Calculated properties

Mo3VLi2N6 (space group P6_3/mcm) | r2SCAN meta-GGA | net magnetization 0.09 μB per atom
La7B (space group R-3m) | r2SCAN meta-GGA | net magnetization 0.00 μB per atom
FeLi3N2 (space group Ibam) | DFT-LDA | net magnetization 0.00 μB per atom
Hf2PdO5 (space group P2/m) | r2SCAN meta-GGA | net magnetization 0.00 μB per atom
Ta2AgYTe6 (space group P6_3/mcm) | r²SCAN+rVV10 (remark: the magnetic order is undecided) | net magnetization 0.00 μB per atom
WZnSiN4 (space group R-3) | r2SCAN meta-GGA | net magnetization 0.00 μB per atom
Zr4HfC4 (space group P4_1) | r2SCAN meta-GGA | net magnetization 0.00 μB per atom
AlSiNSeF2 (space group Pm) | r²SCAN+rVV10 | net magnetization 0.00 μB per atom
Zn2FeHf (space group Pnma) | r2SCAN meta-GGA (remark: the magnetic order is undecided) | net magnetization 0.00 μB per atom
Co4ZrMg (space group F-43m) | DFT (PBEsol) | net magnetization 0.53 μB per atom
Fe2BaO3 (space group I4_1/amd) | r2SCAN meta-GGA | net magnetization 0.00 μB per atom
Nb11Cr2O8 (space group I4/mmm) | r2SCAN meta-GGA | net magnetization 0.00 μB per atom
Fe16Sc6Si7 (space group I4/mmm) | r2SCAN meta-GGA | net magnetization 0.00 μB per atom
MnInO5B (space group P4bm) | r²SCAN+U (remark: the magnetic order is undecided) | net magnetization 0.38 μB per atom
HfNiNd2As2F4 (space group P3m1) | HSE06 hybrid DFT (remark: 4f moments left out) | net magnetization 0.00 μB per atom
SnCF8 (space group P-42_1m) | r²SCAN+rVV10 | net magnetization 0.00 μB per atom